Computed values

kyanite (Al₂SiO₅), 4.5 GPa by PBEsol => electron effective mass m* 0.41 mₑ
Sr₂LaNbO₆ (Pmm2), -1.5% isotropic strain within the (001) plane by PBEsol => distance from O to its farthest first-shell neighbor 2.351 Å, relative change in the (001) interplanar spacing 1.834 %
TaW (Cmmm), uniaxial strain ε = -3% along [100] by PBEsol => lowest zone-centre optic mode frequency (negative when imaginary) 138.4 1/cm
LuGa₃O₆ (Cm) by PBE (remark: without LO-TO splitting) => ω_max(Γ) 750 1/cm
RuMo₃Si₈ (Cmmm), uniaxial strain ε = -1% along [010] by PBEsol => distance from Si to its farthest first-shell neighbor 2.578 Å, ⟨ε_⊥⟩ 0.291 %
Li₃La (Fm-3m) by PBE => lowest zone-centre optic mode frequency (negative when imaginary) 185.1 1/cm
InGaS₂, two-dimensional (2D) nanosheet, uniaxial strain of +1% parallel to the shortest primitive vector by PBEsol => electron effective mass m* 0.25 mₑ
SnPtS₄ (P3m1) by PBE+D3(BJ) => electron effective mass m* 0.55 mₑ
gallium nitride by PBE => lowest zone-centre optic mode frequency (negative when imaginary) 136.2 1/cm, mean electronic dielectric constant ε_∞ 6.017, static refractive index n(0) averaged over directions 2.453 [measured: electronic permittivity = 5.2 (wurtzite, averaged over three Cartesian directions), refractive index = 2.33 (hexagonal, at 1240 nm, at 1 eV)]
Hg₂PF (R3m), 1.5 GPa by PBE => computed bandgap 0.00 eV
Ni2GeSi (Pmn21), +1% biaxial strain in the (010) plane by PBEsol => distance from Ni to its farthest first-shell neighbor 2.810 Å, relative change in the (010) interplanar spacing -0.822 %
TaSi2C3 (P3m1), -0.5% biaxial strain in the (11-20) plane by MACE-MPA-0 (machine-learned potential) => E_strain 0.659 meV per atom, mean in-plane stress σ_∥ (positive = tensile) -1.766 GPa
wurtzite magnesium oxide (P6₃mc), lattice fixed to that of ZnO by PBEsol+U => lowest zone-centre optic mode frequency (negative when imaginary) 163.7 1/cm
Ca₂LaCP (P4mm) by MACE-MPA-0 (machine-learned potential) => cell volume per atom 24.7 Å³/atom
Ru₇Si₄ (P-6m2) by PBE => near-Fermi-level density of states (DOS, window half-width ≈ 0.4 eV) 0.987 states/eV per atom
Sn₃S₅Se (P3m1) by PBE+D3(BJ) => electron effective mass m* 0.37 mₑ
Cu₃Au₅ (I4/mmm), uniaxial ε_[110] = -2.4%, ε_⊥ = 0 by WC => near-Fermi-level density of states (DOS, window half-width ≈ 0.2 eV) 0.275 states/eV per atom
gallium(II) sulfide, two-dimensional (2D) nanosheet, lattice fixed to that of GaSe by PBEsol (remark: without LO-TO splitting) => ω_max(Γ) 338 1/cm
NaBiZrTiO₆ (Cm) by MACE-MPA-0 (machine-learned potential) => enthalpy of formation -2.59 eV/atom
InScO₃ (C2/m) by PET-OMAD-S (machine-learned potential) => cell volume per atom 12.6 Å³/atom
TaNbC₂ (P4/mmm) by PBEsol => lattice parameter a 3.148 Å, cell length c 4.434 Å, crystal density 11.26 g/cm^3, average distance from each atom to its closest neighbor 2.217 Å, minimum distance from C to its nearest neighbors 2.217 Å, distance from C to its farthest first-shell neighbor 2.226 Å
LaMn₃Si₂ (P6/mmm), antiferromagnetic order between adjacent (0001) planes by WC (remark: doubtful: it includes the strain energy of another functional's geometry) => E − E_FM (FM-initialized reference) 52.95 meV per Mn atom
SiGe (C2/m) by HSE06@PBE => computed minimum direct band gap 1.442 eV
ZnCd3S2Se2 (P3m1) by r2SCAN (remark: doubtful: it includes the strain energy of another functional's geometry) => enthalpy of formation -0.80 eV/atom